Task: estimate the r2SCAN result for GeTiW (space group P6̄2m) (under an applied pressure of 3 GPa).
Answer: volumetric change -1.492 %

Q: What does PBE give for AuCl₆Cs₂Mn (space group P3̄m1) (under an applied pressure of 2 GPa)?
A: The volumetric change is -10.86 %.

Task: estimate the r2SCAN result for GeO₄Sn (space group P321) (under an applied pressure of 1 GPa).
Answer: volumetric change -2.817 %

Task: estimate the PBEsol result for D022 Ni₃V (under an applied pressure of 1.5 GPa).
Answer: volumetric change -0.612 %

Task: estimate the rev-vdW-DF2 result for PbS₂Zn (space group P4mm) (under an applied pressure of 4 GPa).
Answer: volumetric change -7.403 %

Q: What does PBEsol give for AlIn₄PSb₄ (space group P4mm) (under an applied pressure of 2 GPa)?
A: The volumetric change is -4.078 %.

Task: estimate the PBE+D3(BJ) result for HfSn3Se8 (space group P-4m2) (at 4 GPa).
Answer: volumetric change -6.951 %

Task: estimate the PBE result for TaGa3 (space group I4/mmm) (at 3 GPa).
Answer: volumetric change -2.173 %

Task: estimate the r2SCAN result for HfO₁₀Zr₄ (space group R3̄m) (under an applied pressure of 20 GPa).
Answer: volumetric change -6.480 %

Task: estimate the PBE+D3(BJ) result for Cu₂IP (space group P6̄m2) (under an applied pressure of 3 GPa).
Answer: volumetric change -5.883 %

Task: estimate the PBE+D3(BJ) result for TaMoS4 (space group P-6m2) (at 1.5 GPa).
Answer: volumetric change -2.599 %

Task: estimate the PBEsol result for As₂Ga₂In₃P₃ (space group R3m) (under an applied pressure of 1 GPa).
Answer: volumetric change -1.432 %

Q: What does PBEsol give for YHf2Zr (space group P-6m2) (at 1.5 GPa)?
A: The volumetric change is -1.691 %.

Task: estimate the PBEsol result for O₈SiSn₂Ti (space group P3m1) (under an applied pressure of 3 GPa).
Answer: volumetric change -2.869 %

Q: What does rev-vdW-DF2 give for GeP₂Pb (space group R3m) (under an applied pressure of 6 GPa)?
A: The volumetric change is -16.13 %.

Task: estimate the PBE result for Hf₂O₁₀Ti₃ (space group R3̄m) (under an applied pressure of 10 GPa).
Answer: volumetric change -3.707 %

Q: What does PBE give for Ga3AlP4 (space group R3m) (at 3 GPa)?
A: The volumetric change is -3.477 %.

Task: estimate the PBEsol result for NiAg2Cu4 (space group I4mm) (at 16 GPa).
Answer: volumetric change -8.085 %

Task: estimate the r2SCAN result for CoNiRuSi₆ (space group I4mm) (under an applied pressure of 3 GPa).
Answer: volumetric change -1.543 %

Task: estimate the PBE+D3(BJ) result for tungsten trisulphide (space group P4/nmm) (under an applied pressure of 1 GPa).
Answer: volumetric change -3.889 %

Q: What does PBE give for Ge₅Si₃ (space group P3m1) (under an applied pressure of 2 GPa)?
A: The volumetric change is -2.603 %.

Task: estimate the rev-vdW-DF2 result for P₂PbSi (space group R3m) (under an applied pressure of 1 GPa).
Answer: volumetric change -3.633 %

Q: What does r2SCAN give for Li₁₃Sn₅ (space group P3̄m1) (under an applied pressure of 6 GPa)?
A: The volumetric change is -13.58 %.

Task: estimate the PBEsol result for Pd2Si (space group P-62m) (at 7.5 GPa).
Answer: volumetric change -3.362 %

Q: What does PBEsol give for HfO₆RuSn₂ (space group P4/mmm) (under an applied pressure of 4 GPa)?
A: The volumetric change is -2.008 %.

Task: estimate the PBE+D3(BJ) result for PbCdSSe (space group P-6m2) (at 1.5 GPa).
Answer: volumetric change -5.785 %

Q: What does PBE give for PbZnSSe (space group P3m1) (at 6 GPa)?
A: The volumetric change is -11.74 %.

Task: estimate the PBEsol result for MoN₃Ti₂ (space group I4/mmm) (under an applied pressure of 8 GPa).
Answer: volumetric change -2.339 %

Q: What does PBEsol give for Bi3TiAl2O9 (space group P4/mmm) (at 12 GPa)?
A: The volumetric change is -5.373 %.

Task: estimate the r2SCAN result for hexagonal rhenium diboride (under an applied pressure of 2 GPa).
Answer: volumetric change -0.561 %

Task: estimate the PBEsol result for Co₂Ir (space group I4/mmm) (under an applied pressure of 2.5 GPa).
Answer: volumetric change -0.910 %

Q: What does PBEsol give for AgInO₆V₂ (space group P4/mmm) (under an applied pressure of 8 GPa)?
A: The volumetric change is -3.510 %.